[r2SCAN] YZnSi [P63/mmc]: colour CIELAB (L*) = 75, colour CIELAB (a*) = -4, colour CIELAB (b*) = 7, colour CIELAB (C*) = 8
[r2SCAN] ordered Sc₃In₀.₅Ga₀.₅ [P4/mmm]: colour CIELAB (L*) = 78, colour CIELAB (a*) = 2, colour CIELAB (b*) = 18, colour CIELAB (C*) = 18
[r2SCAN] MgZrNiZn [F-43m]: colour CIELAB (L*) = 73, colour CIELAB (a*) = -1, colour CIELAB (b*) = -6, colour CIELAB (C*) = 6
[r2SCAN] Ni3Te4 [C2/m]: colour CIELAB (L*) = 82, colour CIELAB (a*) = 1, colour CIELAB (b*) = 14, colour CIELAB (C*) = 14
[r2SCAN] AsGeIr₂La [P4/nmm]: colour CIELAB (L*) = 72, colour CIELAB (a*) = 3, colour CIELAB (b*) = -1, colour CIELAB (C*) = 3
[r2SCAN] vanadium boride (VB₃) [R-3m]: colour CIELAB (L*) = 74, colour CIELAB (a*) = 3, colour CIELAB (b*) = 0.00, colour CIELAB (C*) = 3
[r2SCAN] titanium rhodium carbide (Ti₃RhC) [Cmcm]: colour CIELAB (L*) = 77, colour CIELAB (a*) = 2, colour CIELAB (b*) = 4, colour CIELAB (C*) = 5
[r2SCAN] La2Pd4Si3P [P4mm]: colour CIELAB (L*) = 72, colour CIELAB (a*) = 0.00, colour CIELAB (b*) = 2, colour CIELAB (C*) = 2
[r2SCAN] Ti-Rh-Ga compound Ti₂RhGa₂ [P4/mbm]: colour CIELAB (L*) = 79, colour CIELAB (a*) = 1, colour CIELAB (b*) = 1, colour CIELAB (C*) = 2
[r2SCAN] Zr-Ni-Ga compound Zr₂Ni₂Ga [P4/mbm]: colour CIELAB (L*) = 78, colour CIELAB (a*) = -2, colour CIELAB (b*) = 0.00, colour CIELAB (C*) = 2
[r2SCAN] Sc3Au11 [Immm]: colour CIELAB (L*) = 77, colour CIELAB (a*) = 4, colour CIELAB (b*) = 6, colour CIELAB (C*) = 7
[r2SCAN] Sr-Mg-Ag compound Sr₆MgAg₅ [Immm]: colour CIELAB (L*) = 71, colour CIELAB (a*) = -2, colour CIELAB (b*) = -9, colour CIELAB (C*) = 9